Calculated properties

| Compound | Case | Theory | Remark | Result |
|---|---|---|---|---|
| gas-phase ion-pair formation e⁻ + IrCp(CO)(N2) → IrCp(N2)⁻ + CO⁺ + e⁻ | - | B2GP-PLYP-D3(BJ)//ωB97X-D3(BJ) | not checked against measurements | reaction threshold energy from thermochemistry at 0 K 15.58 eV |
| Ir(111)-(2×2) with 0.25 ML of O in fcc sites | F atom (in C4F5; bonded to C; F-C 1.30 Å) of reacted hexafluorobutadiene (split into F (on Ir) and C4F5 (on Ir and O)), areal coverage of 0.98 per square nanometer | RPBE ΔSCF on r2SCAN+rVV10 geometries | its lab check passed, but had no case like this; other products may be lower | F 1s core-level binding energy relative to E_F (calibrated against one experimental peak) 686.66 eV |
| Si on the Al site at the coincidence interface between RuAl(110) and N-terminated TiN(111) | areal solute density 1/1.64 nm⁻², commensurate 13:21 surface cells, θ = 11.3°, ε(TiN) = 1.7%, -1.2% | RPBE | the same calculation in r2SCAN missed its lab check; an idealized interface, with no sites tried inside the TiN | Rice-Wang strengthening energy per solute atom (positive = strengthening, negative = embrittling), solute remaining on the RuAl surface -0.12 eV |
| bare amorphous Al2O3 | reaction Al* + NbF5(g) → [1 Nb in Al's place, with 2 F adsorbed]* + AlF3(g) at a top Al atom (originally bonded to 3 O), 1.11 nm² cell | HSE06-D3(BJ)//r2SCAN+rVV10 | not checked against measurements; one patch of a glass that a learned potential made | conversion energy ΔE_conv -1.68 eV |